Calculated properties

WC run on AlCuAu [P3m1], at 9 GPa finished: calculated electronic band gap = 0.0 eV